| Compound | Space group | System | Theory | Remark | E_form [eV] |
|---|---|---|---|---|---|
| InBaP | P4/nmm, No. 129 | neutral indium vacancy (V_In), 24-atom supercell, referenced to the pure elements | hybrid DFT (HSE06) | doubtful: it includes the strain energy of another functional's geometry | 1.71 |
| CuAg₂Mg | I-4m2, No. 119 | neutral magnesium vacancy (V_Mg), 36-atom supercell, referenced to the pure elements | DFT (PBEsol) | - | 1.79 |
| Cd3ZnSSe3 | Pm | neutral Se vacancy (site 3 of 3), 32-atom cell, from the pure elements | DFT (PBEsol) | - | 2.12 |
| HfZr2TaSe8 | C2/m | neutral Se vacancy (site 2 of 4), 24-atom cell, from the pure elements | MACE-MPA-0 (machine-learned potential) | doubtful: it includes the strain energy of another functional's geometry | 2.43 |